Compound; Symmetry; System; Method; E_strained − E_unstrained [meV atom⁻¹]; Uniaxial stress (+ tensile, − compressive) [GPa]
CoNiCu; Cm; -2% uniaxial strain along [010]; MACE-MPA-0 (machine-learned potential); 3.044; -4.548